DFT results

Zr8AlIn (P4/m) by DFT (LDA) -> calculated band gap E_g 0.00 eV
Cs3RbO4 (C2) by DFT-HSE06 -> calculated band gap E_g 3.36 eV
Sn4S6SeTe (R3m) by rev-vdW-DF2 -> calculated band gap E_g 0.27 eV
InGaAl2N4 (R3m) by DFT-PBEsol -> calculated band gap E_g 1.02 eV
MoRu2RhAl2 (P4mm) by revTPSS -> calculated band gap E_g 0.00 eV
Al2BP2As (P3m1), biaxial ε_∥ = -1%, (10-10) plane by GW (G0W0 from r²SCAN) -> calculated band gap E_g 1.84 eV
Ag4BC (P4/mmm) by DFT-HSE06 -> calculated band gap E_g 0.00 eV
CdHg2ZnTe4 (P3m1) by DFT-PBEsol -> calculated band gap E_g 0.00 eV